Within r2SCAN, from the optical spectrum, Rb6SeI (No. 38) (wavelength: 633, thickness: 10) is found to have a Drude plasma frequency of 1.96 eV.
Within PBEsol, Na2S (sodium sulfide) (No. 186) is found to have a maximum longitudinal piezoelectric modulus e_max of 1.53 C m⁻², a highest effective piezoelectric coefficient d33 along any direction of 133.3 pC/N, a maximum longitudinal piezoelectric voltage coefficient of 423.3 mV m/N, an orientation-optimized shear piezoelectric coefficient of 109.7 pC/N, a hydrostatic piezoelectric strain constant of 105.5 pC/N and a maximum thickness-extensional electromechanical coupling coefficient k_t² of 59.2 %.